Calculated properties

AlZnLa (P4/nmm, No. 129), In_Al defect, 1/8 substitution; DFT (PBEsol); substitution energy 0.12 eV
Ta2Te3, S_Te defect (site 1 of 3) in a sheet, 1/18 substitution; DFT (r2SCAN); substitution energy -1.06 eV
ZrNi2Ge3 (I4/mmm), As substituting for Ge (5-fold site), 1 in 12; r²SCAN+SOC; substitution energy -0.42 eV
LuLa3O6 (Pm, No. 6), S_O defect (site 1 of 6), 1/18 substitution; DFT (PBEsol) (remark: doubtful: it relaxed to a cell whose proportions differ from the given one's by over 8%); substitution energy 2.67 eV
Rh2YLaGe4 (C2/m, No. 12), Sn_Ge defect (site 2 of 3), 1/16 substitution; PET-OMAD-S (machine-learned potential); substitution energy 0.42 eV
cadmium gallate (Ama2, No. 40), Cl_O defect (site 1 of 3), 1/24 substitution; DFT (PBEsol); substitution energy 1.73 eV
A15 IrV3 (Pm-3n, No. 223), Pb_V defect, 1/24 substitution; PET-OMat-S (machine-learned potential); substitution energy 3.10 eV
L10 FeNi, Nb_Ni defect, 1/16 substitution; DFT (r2SCAN); substitution energy 1.16 eV
Y3Sb2Se (P-3m1), S substituting for Se, 1 in 4; DFT (r2SCAN); substitution energy -0.22 eV
Al2Mg6Sr (P4/mmm, No. 123), Ca_Sr defect, 1/4 substitution; MACE-MPA-0 (machine-learned potential); substitution energy 0.16 eV
diiron silicide (P-62m, No. 189), Cu_Fe defect (13-fold site), 1/18 substitution; PET-OMat-S (machine-learned potential); substitution energy 0.65 eV
In6Ni (P4/mmm, No. 123), Pb_In defect (site 3 of 3), 1/24 substitution; BEEF-vdW (remark: doubtful: it includes the strain energy of another functional's geometry); substitution energy 0.19 eV
Ni3Co5Si4 (Pm, No. 6), As_Si defect (site 4 of 4), 1/8 substitution; MACE-MPA-0 (machine-learned potential); substitution energy 1.01 eV
WTaN (P4/nmm, No. 129), Zr_Ta defect, 1/8 substitution; hybrid DFT (HSE06); substitution energy -1.24 eV
Rh3Ca2P (R-3m, No. 166), Ni_Rh defect, 1/12 substitution; DFT (PBEsol); substitution energy 0.43 eV
Hg2STe (P-4m2), P substituting for Te, 1 in 8; hybrid DFT (HSE06) (remark: doubtful: it includes the strain energy of another functional's geometry); substitution energy 1.46 eV